Simulation summary

EuIBr (space group Pnma) / r²SCAN+rVV10 / valence-band separation Ev1 − Ev2 within the VBM spin channel: 0.00 eV / energy offset to the valence-band maximum of the other spin channel: 2.43 eV
trigonal BaO6TaU (space group P-31c) / r²SCAN+U / valence-band separation Ev1 − Ev2 within the VBM spin channel: 0.00 eV / energy offset to the valence-band maximum of the other spin channel: 1.32 eV
trigonal FMoO (space group P3m1) / r²SCAN+U+rVV10 / valence-band separation Ev1 − Ev2 within the VBM spin channel: 1.37 eV
monoclinic InO6TeZn2 (space group C2/c) / r²SCAN / valence-band separation Ev1 − Ev2 within the VBM spin channel: 2.30 eV
SrCr2(SeO3)4 (space group P2/m) / r²SCAN+U / valence-band separation Ev1 − Ev2 within the VBM spin channel: 0.00 eV
tetragonal CaCu2HgO6Ra2 (space group P4/mmm) / r²SCAN / valence-band separation Ev1 − Ev2 within the VBM spin channel: 0.00 eV
Sr3LaFe2O8 (space group Amm2) / r²SCAN+U / valence-band separation Ev1 − Ev2 within the VBM spin channel: 0.71 eV
Mn8O21 (space group P-1) / r²SCAN+U / valence-band separation Ev1 − Ev2 within the VBM spin channel: 0.06 eV
CuAl(SO4)2Cl·14H2O (space group P-1) / r²SCAN+rVV10 / valence-band separation Ev1 − Ev2 within the VBM spin channel: 0.75 eV / energy offset to the valence-band maximum of the other spin channel: 0.65 eV
CaIr(BO3)2 (space group R-3) / r²SCAN / valence-band separation Ev1 − Ev2 within the VBM spin channel: 0.01 eV
orthorhombic BeGdRbS3 (space group Cmcm) / r²SCAN+rVV10 / valence-band separation Ev1 − Ev2 within the VBM spin channel: 0.00 eV
orthorhombic Co2GaO7Sr2Y (space group Ima2) / r²SCAN+U / valence-band separation Ev1 − Ev2 within the VBM spin channel: 0.00 eV
Sr2MoO4 (space group Pbca) / r²SCAN+U / valence-band separation Ev1 − Ev2 within the VBM spin channel: 0.00 eV
monoclinic FeO6SrTe2 (space group C2/c) / r²SCAN+U / valence-band separation Ev1 − Ev2 within the VBM spin channel: 1.12 eV
tetragonal Ag2AlGeS4 (space group I-4) / r²SCAN / valence-band separation Ev1 − Ev2 within the VBM spin channel: 1.30 eV
rhombohedral Bi3Na3PaSe8 (space group R-3m) / r²SCAN+rVV10 / valence-band separation Ev1 − Ev2 within the VBM spin channel: 1.53 eV
CsBaFe2Br8 (space group P1) / r²SCAN+U+rVV10 / valence-band separation Ev1 − Ev2 within the VBM spin channel: 0.58 eV
ZnNiTiO4 (space group Imma) / r²SCAN+U / valence-band separation Ev1 − Ev2 within the VBM spin channel: 0.05 eV
monoclinic CaClFeO2 (space group C2/m) / r²SCAN+U / valence-band separation Ev1 − Ev2 within the VBM spin channel: 0.38 eV
monoclinic Cd2Cs3CuF9 (space group C2/m) / r²SCAN / valence-band separation Ev1 − Ev2 within the VBM spin channel: 0.62 eV
rhombohedral MnO3Zr (space group R3c) / r²SCAN+U / valence-band separation Ev1 − Ev2 within the VBM spin channel: 0.00 eV
K4(O2)Br3 (space group C2/c) / r²SCAN+rVV10 / valence-band separation Ev1 − Ev2 within the VBM spin channel: 0.00 eV / energy offset to the valence-band maximum of the other spin channel: 0.45 eV
orthorhombic Br4CoPb (space group Cmcm) / r²SCAN+U+rVV10 / valence-band separation Ev1 − Ev2 within the VBM spin channel: 0.00 eV
hexagonal Ba5Br2O9Ru2 (space group P6_3/mmc) / r²SCAN / valence-band separation Ev1 − Ev2 within the VBM spin channel: 0.00 eV
orthorhombic O5RaV2 (space group Pmmn) / r²SCAN+U / valence-band separation Ev1 − Ev2 within the VBM spin channel: 0.00 eV
trigonal CrGdO6S (space group P-31c) / r²SCAN+U / valence-band separation Ev1 − Ev2 within the VBM spin channel: 0.00 eV
hexagonal GaMnS7Sm3 (space group P6_3) / r²SCAN / valence-band separation Ev1 − Ev2 within the VBM spin channel: 0.00 eV
tetragonal As2CaF2Fe2Sr (space group P4mm) / r²SCAN / valence-band separation Ev1 − Ev2 within the VBM spin channel: 0.83 eV
CaTi2O4 (space group I41/a) / r²SCAN+U / valence-band separation Ev1 − Ev2 within the VBM spin channel: 0.00 eV
monoclinic Bi2NiO6Ti (space group P2_1/c) / r²SCAN+U / valence-band separation Ev1 − Ev2 within the VBM spin channel: 0.00 eV
Li3AgU2Te6 (space group C2/m) / r²SCAN+rVV10 / valence-band separation Ev1 − Ev2 within the VBM spin channel: 0.00 eV
Rb2AgZnF6 (space group I4/mmm) / r²SCAN / valence-band separation Ev1 − Ev2 within the VBM spin channel: 0.22 eV